DFT results

formula, symmetry, case, theory, remark, trap level Et − Ev (0/-) [eV], trap depth Ec − Et (0/-) [eV]
monoclinic hafnium(IV) oxide, P21/c, zirconium substituting for hafnium (Zr_Hf), r2SCAN with HSE06 band edges, less sure for a partly filled d or f shell; the host's gap may be too narrow, 5.38, 0.31